TiC/2.8 nm HfO2/0.6 nm SiO2 (O-plane vacancies: 3, contact-plane vacancies: 4)
functional: PBE
work of separation (WoS): 8.67 J/m^2